First-principles data

- Ba2ZrS4 (I4/mmm, #139): DFT-r2SCAN average volume per atom 28.1 Å³ per atom
- Cs2TlAsBr6 (Fm-3m, #225): DFT-r2SCAN formation enthalpy -1.24 eV atom⁻¹
- LiNi8 (I4/mmm, #139): DFT-r2SCAN density 8.35 g/cm3, atomization energy per atom 4.28 eV atom⁻¹, total density of states (TDOS) at EF 1.241 per eV per atom
- NbVF6 (P1, #1): r2SCAN+U maximum on-site magnetic moment 2.17 μ_B, μ_0M_s 0.40 T, ferromagnetic stabilization energy relative to the lowest competing magnetic order 1.9 meV per magnetic atom
- Na3BO3 (P21/m): DFT-HSE06 computed smallest direct gap 4.20 eV
- Ba2NBr (R-3m): r2SCAN+rVV10 formation enthalpy -1.50 eV atom⁻¹
- Rb3Na2Lu5O10 (R-3m): DFT-HSE06 computed smallest direct gap 5.27 eV
- RbInH2 (Cmcm, #63), start: r²SCAN: GW (G0W0@r2SCAN) computed bandgap energy 1.96 eV
- LiMnGaF7 (P-1, #2): r2SCAN+U maximum on-site magnetic moment 3.24 μ_B, μ_0M_s 0.00 T, ferromagnetic stabilization energy relative to the lowest competing magnetic order -1 meV per magnetic atom
- CrAt3 (R-3, #148): r2SCAN+rVV10 formation enthalpy -0.41 eV atom⁻¹
- CaGdMg2 (Fm-3m): DFT-PBE net spin moment 0.00 μB per atom
- Ag3PSe4 (Pmn2_1, #31): r2SCAN+rVV10 average volume per atom 23.8 Å³ per atom
- CrO2·H2O (P1): DFT-r2SCAN formation enthalpy -1.55 eV atom⁻¹
- Mg2TcO4 (Imma, #74): DFT-HSE06 formation enthalpy -2.30 eV atom⁻¹
- TiTeBr (Pm): DFT-r2SCAN density 4.94 g/cm3, formation energy with respect to competing phases 64 meV atom⁻¹, atomization energy per atom 3.83 eV atom⁻¹
- Ba3VO3(BO3) (P-1, #2): r2SCAN+U maximum on-site magnetic moment 1.31 μ_B, μ_0M_s 0.00 T, ferromagnetic stabilization energy relative to the lowest competing magnetic order -228.6 meV per magnetic atom